DFT results

| crystal | symmetry | case | method | remark | result |
|---|---|---|---|---|---|
| (100)-oriented Sc4AsS3 surface | I4/mmm | 5.2 Å thick | hybrid DFT (HSE06) | doubtful | density of states within about 0.2 eV of the Fermi energy 0.424 states/eV per atom |
| MgPdAuZn5 | C2/m | - | HSE12s+SOC | - | density of states within about 0.4 eV of the Fermi energy 0.266 states/eV per atom |